According to rev-vdW-DF2, WF3 on tetragonal WSi2(112) with Si termination (remark: this method missed its lab check; some starts fell apart, so it may be short-lived) has an adsorption energy, with more negative values meaning stronger binding of -4.04 eV and an energy of formation from W(s), HF(g) and H2(g) of -1.69 eV.

At the HSE06-D3//r2SCAN+rVV10 level, SiH3Cl on an unpassivated Si(100) wafer surface, p(2×2) with buckled dimers (molecularly adsorbed at 0.85 per nm²) (remark: the same calculation in r2SCAN+rVV10 missed its lab check; at best metastable, as a reacted form is lower in r2SCAN+rVV10) shows an Ead (negative values indicate attraction to the surface) of -0.62 eV.

According to ωB97M-V//r2SCAN+rVV10, TaF5(ads) on surface-fluorinated α-phase Al2O3(0001) with 15.3 bridging F per 100 Å² (molecularly adsorbed at 0.73 per nm²) (remark: not checked against measurements; counts from the monomer, though the vapour can be largely dimers) has an Ead (negative values indicate attraction to the surface) of -0.35 eV.

At the ωB97M-V//r2SCAN+rVV10 level, HfCl4 adsorbed on α-cristobalite SiO2(101) with 4.9 single silanols per nm² (coverage 0.61 per nm², intact) (remark: the same calculation in r2SCAN+rVV10 missed its lab check) shows an Ead (negative values indicate attraction to the surface) of -1.26 eV.